crystal; symmetry; theory; density [g/cm³]; energy above competing phases [meV/atom]; cohesive energy [eV/atom]; states at Fermi level [per eV per atom]
MgY3LiAs4; R3m; r2SCAN+rVV10; 4.86; 23; 4.68; 0.08